DFT results

compound; symmetry; system; functional; remark; result
Cu2 Ge1 Li1; Fm-3m; in the LiAg2Ge lattice; MS2; -; "mean density of states in a window of roughly ±0.2 eV centred on E_F 0.274 states/eV per atom; Fermi-surface average of v_F 9.251 10⁵ m/s"
Cu3 Sc4; R-3m; -; r2SCAN+SOC; -; mean density of states in a window of roughly ±0.2 eV centred on E_F 0.811 states/eV per atom
InAs; P4/nmm; -; rVV10; doubtful; "mean density of states in a window of roughly ±0.2 eV centred on E_F 0.249 states/eV per atom; Fermi-surface average of v_F 4.462 10⁵ m/s"
Fe3 Rh2; I4/mmm; -; r2SCAN+rVV10; -; "mean density of states in a window of roughly ±0.2 eV centred on E_F 0.652 states/eV per atom; spin polarisation near the Fermi level -67.19 %; maximum site-projected spin moment 3.433 Bohr magnetons"
Ag2HgSiSe3Te; Cm; +1.5% biaxial strain in the (001) plane, other dimensions held; optB86b-vdW; -; mean density of states in a window of roughly ±0.2 eV centred on E_F 0.077 states/eV per atom
As1 Bi1 Hg1; R3m; in the HgSbAs lattice; PBEsol+D3; -; "mean density of states in a window of roughly ±0.2 eV centred on E_F 0.363 states/eV per atom; Fermi-surface average of v_F 8.001 10⁵ m/s"
W2RuNi; P4/mmm; -; WC; -; "mean density of states in a window of roughly ±0.2 eV centred on E_F 0.564 states/eV per atom; Fermi-surface average of v_F 5.056 10⁵ m/s"
Pt1 Ti1 W2; Ama2; -; DFT (LDA); -; mean density of states in a window of roughly ±0.2 eV centred on E_F 0.946 states/eV per atom
Au2 Pt1 Zn3; P4/mmm; -; r2SCAN+rVV10; -; mean density of states in a window of roughly ±0.2 eV centred on E_F 0.276 states/eV per atom
As2 Au2 Mg1 Zn1; P-4m2; -; DFT-HSE06; -; mean density of states in a window of roughly ±0.2 eV centred on E_F 0.126 states/eV per atom
BaIr2BP; I4mm; -; DFT-r2SCAN; -; "mean density of states in a window of roughly ±0.2 eV centred on E_F 0.235 states/eV per atom; direction-averaged ω_p 2.738 eV; bare in-plane plasma frequency ω_p,ab 2.644 eV; bare c-axis plasma frequency ω_p,c 2.917 eV; ⟨ρλ⟩ (orientational average) 32.64 10⁻¹⁶ Ω m²; product of resistivity and electron mean free path in the ab plane 35.36 10⁻¹⁶ Ω m²"
Nb2 Ta1; Cmmm; -; v2-sregTM; -; mean density of states in a window of roughly ±0.2 eV centred on E_F 1.469 states/eV per atom
NiAl3; C2/m; -; DFT-HSE06; doubtful: it relaxed to a cell whose proportions differ from the given one's by over 8%; "mean density of states in a window of roughly ±0.2 eV centred on E_F 0.280 states/eV per atom; Fermi-surface average of v_F 9.444 10⁵ m/s"
In1 Nb1 Zr1; I4mm; -; DFT-r2SCAN; -; "mean density of states in a window of roughly ±0.2 eV centred on E_F 1.079 states/eV per atom; Fermi-surface average of v_F 2.449 10⁵ m/s; direction-averaged ω_p 3.180 eV; bare in-plane plasma frequency ω_p,ab 3.381 eV; bare c-axis plasma frequency ω_p,c 2.731 eV; ⟨ρλ⟩ (orientational average) 14.06 10⁻¹⁶ Ω m²"
As1 Ca1 Ge1 Ru2; I4mm; (100)-plane biaxial strain: +1%, cell clamped out of plane; optB88-vdW; -; "mean density of states in a window of roughly ±0.2 eV centred on E_F 0.575 states/eV per atom; elastic strain energy 2.618 meV atom⁻¹; average in-plane stress (tensile positive) 2.179 GPa"
Nb1 Si1 Ta2; Ama2; (010)-plane biaxial strain: +1%, cell clamped out of plane; DFT-HSE06; -; "mean density of states in a window of roughly ±0.2 eV centred on E_F 0.786 states/eV per atom; elastic strain energy 4.427 meV atom⁻¹; average in-plane stress (tensile positive) 4.325 GPa"